compound	symmetry	method	enthalpy of formation [eV atom⁻¹]
BaRuZn2Ge	P4/mmm	r2SCAN	-0.4
HfMn2Ge2	I4/mmm	r2SCAN	-0.3
Ba2SiAs3	Cmce	r2SCAN+rVV10	-1.0
Pd5Zn6	Immm	r2SCAN	-0.5